Computed values

With r2SCAN, we obtain for MgRuGa2 [Cmcm] a heat of formation of -0.30 eV/atom.